First-principles data

Formula & Symmetry & System & Method & Remark & Result \\
\hline
β-Si3N4 & P63/m & defect pair of P on the Si site and O on the N site & hybrid DFT (HSE06) & some electrons of O_N–P_Si(-4) may be the host's own; O_N–P_Si(-4) may not be converged & net magnetic moment of the defect with charge -4 0 μ_B \\
GaP & - & defect pair of S on the P site and O on the P site & hybrid DFT (HSE06) & - & association energy for O_P[+] + S_P[+] ⇌ (O_P-S_P)[2+] (energy cost of separating the pair) -0.20 eV \\
(001) orthorhombic BiGe4Te5 surface & Immm & half a plane of BiTe termination above Ge & r2SCAN+rVV10 & - & E_surf 0.48 J/m² \\
NdOCl & P4/nmm & O on Cl's site, in the growth that favours it most & r2SCAN with HSE06 band edges & - & formation energy (E_F = E_g/2) 1.20 eV \\